Simulation summary

K2ZrF6 (space group C2/c)
functional: HSE06 hybrid DFT
calculated E<sub>gap</sub>: 8.10 eV

PbGeSi4 (space group P3m1), (11-20) surface, 8.1 Å film
functional: DFT (PBE)
conduction band minimum below the vacuum level: 4.64 eV

TaNbN<sub>2</sub> (space group P-3m1, #164), neutral B in an interstitial position, (0001)-oriented, in-plane biaxial strain of +1.2%, supercell size 32 atoms
functional: DFT (PBE)
maximum change in position of a host atom: 1.532 angstrom

nitratine (NaNO<sub>3</sub>), Li substitutional on Na, site fraction 1/8
functional: TPSS
calculated largest energy gap near the Fermi level: 3.304 eV
calculated energy separation between the highest filled and lowest empty states: 3.304 eV

RhPbBi (space group Ima2, #46)
functional: PET-OMAD-S (machine-learned potential)
formation energy per atom: -0.12 eV atom⁻¹

TiSnPtSe<sub>6</sub> (space group Cm, #8), two-dimensional structure, thickness of 3 layers
functional: PBE+D3(BJ)
IP: 5.37 eV

TiP (space group P6<sub>3</sub>/mmc, #194), (11-20) surface, 3.5-Å-thick slab
functional: PET-MAD-S 1.6 (machine-learned potential)
γ<sub>surf</sub>: 1.35 J m⁻²

Sb<sub>2</sub>S<sub>3</sub> (space group R-3m, #166), two-dimensional structure, 1L
functional: r2SCAN+D3(BJ)
conduction band minimum below the vacuum level: 4.99 eV

ZnSe, neutral Zn on the Se site, 32-atom simulation cell, Zn-rich chemical potentials
functional: PBE+D3(BJ)
remark: doubtful: it includes the strain energy of another functional's geometry
defect formation energy: 4.82 eV

WZ AlAs, (11-20) surface, 8.1-Å-thick slab
functional: PBE0@PBE
calculated E<sub>gap</sub>: 3.06 eV
observed: bulk AlAs (cubic, F-43m): band gap 2.16 eV (indirect)

GeSb<sub>2</sub>Se<sub>4</sub> (space group R3m, #160)
functional: rev-vdW-DF2
volume: 26.0 A^3/atom

Ge (space group P-3m1, #164), neutral single vacancy, (0001)-oriented, in-plane biaxial strain of +1.5%, supercell size 36 atoms
functional: DFT (PBE)
total magnetic moment per cell: 0.000 μ_B
largest atomic spin magnetic moment: 0.000 μ_B

NbMoN2 (space group P-6m2)
functional: SevenNet-l3i5 (machine-learned potential)
volume: 10.6 A^3/atom

Pb<sub>2</sub>SeTe (space group P4mm, #99), neutral Pb vacancy (next to 2 Se and 4 Te), 32 atoms per supercell, pure elements as reference
functional: DFT (PBEsol)
defect formation energy: 2.10 eV

InGaNAs, thin (11-20)-oriented layer, ~8 Å thick, indexed on the ordered crystal's axes, outermost As replaced by Sb
functional: DFT (PBE)
mean distance to the closest neighbouring atom: 2.120 angstrom
geometric thickness (center to center of the outermost atoms): 7.380 angstrom
distance from a substituted site to the nearest host atom in the film: 2.615 angstrom

Si<sub>2</sub>TeS<sub>3</sub> (space group C2, #5), neutral S on the Te site, 36 atoms per supercell, pure elements as reference
functional: WC
remark: doubtful: it includes the strain energy of another functional's geometry
defect formation energy: -0.84 eV

In<sub>3</sub>AlGaAs<sub>5</sub> (space group Cm, #8), (010) surface, 8.4-Å-thick slab
functional: DFT (PBEsol)
conduction band minimum below the vacuum level: 4.03 eV

chalcopyrite ZnSnSb<sub>2</sub>, (110) surface, 6.7-Å-thick slab
functional: HSEsol
remark: doubtful: the gap is so narrow that the bands may be crossed or inverted
calculated E<sub>gap</sub>: 0.11 eV
observed: bulk ZnSnSb2 (chalcopyrite, I-42d): band gap 0.4 eV

ScSbSTe<sub>2</sub> (space group Cm, #8), two-dimensional structure, 1L
functional: HSEsol
calculated E<sub>gap</sub>: 0.79 eV

YGe2SbTe5 (space group P3m1), Pb substituting for Sb, 14.3% Pb
functional: rVV10
a: 4.343 angstrom
lattice parameter c: 17.60 angstrom
mean dopant-site bond length (CN = 6): 3.262 angstrom
per-atom volume change ΔV/V<sub>0</sub>: 0.685 %

ScIr<sub>3</sub>, thin (111)-oriented layer, ca. 9 Å thick, outermost scandium exchanged for lithium
functional: DFT (PBEsol)
mean distance to the closest neighbouring atom: 2.656 angstrom
geometric thickness (center to center of the outermost atoms): 7.101 angstrom
distance from a substituted site to the nearest host atom in the film: 2.774 angstrom

MgO, (001) surface, 4.2-Å-thick slab
functional: HSE06@PBE
calculated minimum direct band gap: 4.929 eV
observed: bulk MgO (Fm-3m): band gap 7.8 eV (direct)

Cd2PbO4 (space group Fd-3m)
functional: r2SCAN meta-GGA
remark: doubtful: it includes the strain energy of another functional's geometry
formation energy per atom: -1.12 eV atom⁻¹

As2Se3 (space group C2/m), sheet, 1 layer
functional: MACE-MPA-0+D3(BJ) (machine-learned potential)
formation energy per atom: -0.05 eV atom⁻¹

Ba<sub>2</sub>PdO<sub>3</sub> (space group Immm, #71), (100) surface, 7.7-Å-thick slab
functional: DFT (PBE)
mean distance to the closest neighbouring atom: 2.190 angstrom
height difference between the highest and lowest nuclei in the film: 6.010 angstrom
minimum atomic pair distance r<sub>min</sub>: 2.080 angstrom

Fe<sub>2</sub>CoPt<sub>2</sub>Mn<sub>2</sub>Ni (space group C2/m, #12)
functional: MACE-MPA-0 (machine-learned potential)
formation energy per atom: -0.07 eV atom⁻¹

SnGe4Si (space group Imm2), (010) surface, 4.1 Å film, hydrogen-capped
functional: DFT (PBEsol)
conduction band minimum below the vacuum level: 3.37 eV

Cu<sub>4</sub>TiS<sub>4</sub> (space group I-42m, #121), (001) surface, 20.9-Å-thick slab
functional: WC
IP: 5.78 eV

WPBr (space group R3m, #160)
functional: PET-OMAD-S+D3(BJ) (machine-learned potential)
elastic stiffness constant C<sub>44</sub>: 24.35 GPa
ν (Hill average): 0.250

AlGa<sub>7</sub>Te<sub>2</sub>Se<sub>2</sub>S<sub>4</sub>, two-dimensional structure
functional: DFT (PBEsol)
remark: doubtful: it includes the strain energy of another functional's geometry
mixing enthalpy ΔH<sub>mix</sub> with respect to Al<sub>4</sub>TeSeS<sub>2</sub> and Ga<sub>4</sub>TeSeS<sub>2</sub> in the same 2D structure: 5.203 meV atom⁻¹

Ge<sub>2</sub>NI (space group Pmn2<sub>1</sub>, #31)
functional: rev-vdW-DF2
volume: 23.3 A^3/atom

ScAlN<sub>2</sub> (space group R3m, #160), (11-20) surface, 11.5-Å-thick slab
functional: rSCAN
conduction band minimum below the vacuum level: 2.06 eV